First-principles data

formula; case; method; remark; lowest single-hop barrier (charge +1, from H on metal to a hydroxyl) [eV]; lowest single-hop barrier (charge +1, H moves among the metals) [eV]
V_O + 1H defect complex in low-density a-InGaZnO4, ρ = 4.75 g cm⁻³; mean across sites; HSE06; "a learned potential made the glass; not checked against measurements"; 1.23; 1.58